Calculated properties

| Crystal | Space group | Theory | Result |
|---|---|---|---|
| PdZn₂O₄ | P4₁22 | DFT (r2SCAN) | average Zn Bader charge 1.36 e; average Pd Bader charge 1.49 e; average O Bader charge -1.05 e |
| PtAuZn6 | C2/m | DFT (r2SCAN) | N(E_F) with SOC 0.24 per eV per atom |
| C₁₁H₈N₃NiS₄ | P1̄ | r2SCAN+rVV10 | number of electrons in occupied 1s states per H atom 0.6; band center ε_1s − E_VBM of occupied H states -7.40 eV; number of electrons in occupied 3p states per S atom 4.2; band center ε_3p − E_VBM of occupied S states -3.39 eV |
| CrRbP₂Se₃S₄ | C2 | r2SCAN+rVV10 | electron effective mass m_n* (density of states) 8.1 m_e; electron effective density of states (Nc) at 300 K 5.7e+20 per cm³; gap to the next-higher conduction band in the same spin channel 0.00 eV; effective mass of holes 5.3 m_e; density of states effective mass of holes 5.9 m_e; effective density of states in the valence band at 300 K 3.6e+20 per cm³ |